Calculations on C2/c Ba2ZnO3(001) on Pnma SnSe(100) with r2SCAN+rVV10 yield a work of separation W_sep of 0.659 J/m^2, a closest atomic contact across the interface of 2.10 Å and an interface dipole barrier of -1.64 eV.
Calculations on the ScS(100)/Co2FeAl(100) interface with r2SCAN+rVV10 yield a work of separation W_sep of 2.00 J/m^2, a closest atomic contact across the interface of 2.24 Å and a work function of ScS minus that of Co2FeAl of -1.42 eV.
With r2SCAN+rVV10, we obtain for the SrMg2As2(0001)/CeO2(111) interface a work of separation W_sep of 0.904 J/m^2, a closest atomic contact across the interface of 2.02 Å and an interface dipole barrier of -0.347 eV.
Calculations on Fm-3m CaS(100) on P21/c Ba2TiO4(001) with r2SCAN+rVV10 yield a work of separation W_sep of 0.626 J/m^2, a closest atomic contact across the interface of 2.34 Å and an interface dipole barrier of 1.43 eV.
Calculations on the BaO(100)/BaSi2O5(100) interface with r2SCAN+rVV10 yield a work of separation W_sep of 0.565 J/m^2, a closest atomic contact across the interface of 2.57 Å and an interface dipole barrier of 0.229 eV.
With r2SCAN+rVV10, we obtain for the Pd7Se2(001)/Cu(100) interface a work of separation W_sep of 2.67 J/m^2, a closest atomic contact across the interface of 2.47 Å and a work function of Pd7Se2 minus that of Cu of 0.421 eV.
With r2SCAN+rVV10, we obtain for Fm-3m SrO(100) on Pm-3m PbTiO3(100) a work of separation W_sep of 1.14 J/m^2, a closest atomic contact across the interface of 1.87 Å and an interface dipole barrier of -2.31 eV.
Calculations on the MgSiN2(120)/AlGaN2(010) [wurtzite (10-10)] interface, lattice match 4 with r2SCAN+rVV10 yield a work of separation W_sep of 4.22 J/m^2, a closest atomic contact across the interface of 1.78 Å and an interface dipole barrier of -0.622 eV.
With r2SCAN+rVV10, we obtain for the BaHCl(001)/AlAs(110) interface a work of separation W_sep of 0.300 J/m^2, a closest atomic contact across the interface of 2.35 Å and an interface dipole barrier of -0.894 eV.
With r2SCAN+rVV10, we obtain for the LuN(100)/RuAl2(001) interface a work of separation W_sep of 1.69 J/m^2, a closest atomic contact across the interface of 2.02 Å and an interface dipole barrier of -1.59 eV.
With r2SCAN+rVV10, we obtain for the TaS2(0001)/ZrRh3(111) interface a work of separation W_sep of 2.78 J/m^2, a closest atomic contact across the interface of 2.37 Å and a work function of TaS2 minus that of ZrRh3 of 1.51 eV.
With r2SCAN+rVV10, we obtain for the Si(100)/CuBSe2(101) interface a work of separation W_sep of 1.51 J/m^2, a closest atomic contact across the interface of 2.21 Å and an interface dipole barrier of 0.399 eV.